Calculated properties

substitutional W at the Al site of the Σ5 (310)[001] symmetric tilt grain boundary in CsCl-type RhAl, Al-site substitution, d = 1.9 Å from the GB plane, GB area per solute 0.84 nm² / DFT-r2SCAN (remark: not checked against measurements) / ΔE_seg from a substitutional site in bulk RhAl (negative = attractive): -1.19 eV